| formula | space group | case | functional | remark | result |
|---|---|---|---|---|---|
| CaPbTi2O6 | P4/mmm | - | PBE | - | density 6.018 g/cm³; mean distance to the nearest neighbour 2.112 Å; lattice constant a 3.925 Å; lattice constant c 7.863 Å; mean distance from the Ca site to its 12 nearest neighbours 2.736 Å |
| trigonal Al$_{3}$YLa$_{2}$O$_{9}$ | P-3m1 | ε_[11-20] = -0.8%, uniaxial | r²SCAN+D3(BJ)-ATM | doubtful | hole mass (harmonic mean over directions) 0.875 m_e |
| orthorhombic Ni$_{2}$CoFeB$_{4}$ | Pmm2 | Pmm2 site ordering, fraction of unlike pairs = 60% | LDA | - | net magnetic moment 0.18 μB/atom |
| hexagonal TaSi$_{2}$ | P6$_{2}$22 | cell parameters taken from TaGe$_{2}$ | RPBE | - | density of states within about 0.2 eV of the Fermi level 0.398 states/eV per atom |
| Al5CuMoW | P4/mmm | biaxially strained by +0.8% in the (001) plane | PBEsol | doubtful | density of states within about 0.2 eV of the Fermi level 0.133 states/eV per atom |
| Ca2HfRuO6 | C2/m | on the lattice of Sr2HfRuO6 | PBE | - | mean distance to the nearest neighbour 2.127 Å; mean distance from the Ca site to its 12 nearest neighbours 2.877 Å |
| cubic SnHfCa$_{2}$O$_{6}$ | Fm-3m | cell parameters taken from Sr$_{2}$HfSnO$_{6}$ | revPBE | - | computed band gap 3.10 eV |
| cubic SnPb | Pm-3m | - | WC | - | formation energy 0.04 eV/atom |